BaAl2(CO3)2(OH)4·3H2O (P-1) / r2SCAN+rVV10 shifted to the HSE06 gap / refractive index at long wavelengths 1.59 / electronic permittivity 2.52 / refractive index at 589 nm 1.60 / birefringence at long wavelengths 0.080 / birefringence at 589 nm 0.084 / Abbe number 78; vs expt.: refractive index 1.595 (hydrodresserite, at 589 nm, greatest principal value)
trigonal Cs3Sr2PbBr9 (P-3m1, trigonal) / r2SCAN+rVV10 shifted to the HSE06 gap / refractive index at long wavelengths 1.76 / electronic permittivity 3.10 / refractive index at 589 nm 1.80 / birefringence at long wavelengths 0.001 / birefringence at 589 nm 0.001 / Abbe number 26
trigonal SrCrAtO6 (P312, trigonal) / r2SCAN shifted to the HSE06 gap / refractive index at long wavelengths 2.77 / electronic permittivity 7.65 / birefringence at long wavelengths 1.144 / birefringence at 589 nm 1.623 / onset of direct absorption at 1 per μm 1.36 eV / calculated onset above band gap 0.07 eV
ZnScF5 (C2/c) / r2SCAN shifted to the HSE06 gap / refractive index at long wavelengths 1.48 / electronic permittivity 2.18 / refractive index at 589 nm 1.49 / birefringence at long wavelengths 0.038 / birefringence at 589 nm 0.040 / Abbe number 79
triclinic MgHfV2O6 (P1, triclinic) / r2SCAN+U shifted to the HSE06 gap / refractive index at long wavelengths 2.09 / electronic permittivity 4.38 / refractive index at 589 nm 2.17 / birefringence at long wavelengths 0.071 / birefringence at 589 nm 0.085 / Abbe number 15
Zn4MnO5 (Cm) / r2SCAN+U shifted to the HSE06 gap / refractive index at long wavelengths 1.98 / electronic permittivity 3.91 / refractive index at 589 nm 2.18 / birefringence at long wavelengths 0.013 / birefringence at 589 nm 0.085 / onset of direct absorption at 1 per μm 2.00 eV
monoclinic RhIrCl6 (C2, monoclinic) / r2SCAN+rVV10 shifted to the HSE06 gap / refractive index at long wavelengths 2.26 / electronic permittivity 5.09 / refractive index at 589 nm 2.40 / birefringence at long wavelengths 0.200 / birefringence at 589 nm 0.271 / Abbe number 8.4
trigonal ErYO2Se (P3m1, trigonal) / r2SCAN shifted to the HSE06 gap / refractive index at long wavelengths 2.24 / electronic permittivity 5.00 / refractive index at 589 nm 2.31 / birefringence at long wavelengths 0.036 / birefringence at 589 nm 0.037 / Abbe number 24
double perovskite Ba2ErRuO6 / r2SCAN shifted to the HSE06 gap (remark: 4f levels left out) / refractive index at long wavelengths 2.26 / electronic permittivity 5.13 / refractive index at 589 nm 2.42 / onset of direct absorption at 1 per μm 2.90 eV / calculated onset above band gap 0.72 eV / onset of direct absorption at 10 per μm 2.99 eV
RbKSn2As2 (P3m1) / r2SCAN+rVV10 shifted to the HSE06 gap / refractive index at long wavelengths 3.04 / electronic permittivity 9.22 / refractive index at 589 nm 3.69 / birefringence at long wavelengths 0.350 / birefringence at 589 nm 1.116 / onset of direct absorption at 1 per μm 1.13 eV
Sr2ScMoO6 (P-1) / r2SCAN+U shifted to the HSE06 gap / refractive index at long wavelengths 2.22 / electronic permittivity 4.93 / refractive index at 589 nm 2.31 / birefringence at long wavelengths 0.063 / birefringence at 589 nm 0.067 / onset of direct absorption at 1 per μm 2.79 eV
Ca5Bi3F (I4/mcm) / r2SCAN+rVV10 shifted to the HSE06 gap / refractive index at long wavelengths 3.44 / electronic permittivity 11.9 / refractive index at 589 nm 4.00 / birefringence at long wavelengths 0.245 / birefringence at 589 nm 0.065 / onset of direct absorption at 1 per μm 0.80 eV
monoclinic KVOCl4 (C2, monoclinic) / r2SCAN+rVV10 shifted to the HSE06 gap / refractive index at long wavelengths 2.03 / electronic permittivity 4.11 / refractive index at 589 nm 2.20 / birefringence at long wavelengths 0.215 / birefringence at 589 nm 0.411 / onset of direct absorption at 1 per μm 2.58 eV
cubic Sr3BiN (Pm-3m, cubic) / r2SCAN shifted to the HSE06 gap + SOC / refractive index at long wavelengths 3.02 / electronic permittivity 9.14 / refractive index at 589 nm 3.27 / onset of direct absorption at 1 per μm 0.75 eV / calculated onset above band gap 0.04 eV / onset of direct absorption at 10 per μm 1.84 eV
rhombohedral CoMnCr2O6 (R3, rhombohedral) / r2SCAN+U shifted to the HSE06 gap / refractive index at long wavelengths 2.49 / electronic permittivity 6.22 / refractive index at 589 nm 2.75 / birefringence at long wavelengths 0.010 / birefringence at 589 nm 0.017 / onset of direct absorption at 1 per μm 2.64 eV
Na3Cr3TiSe8 (R-3m) / r2SCAN shifted to the HSE06 gap / refractive index at long wavelengths 3.03 / electronic permittivity 9.20 / refractive index at 589 nm 3.19 / birefringence at long wavelengths 0.660 / birefringence at 589 nm 0.264 / onset of direct absorption at 1 per μm 1.20 eV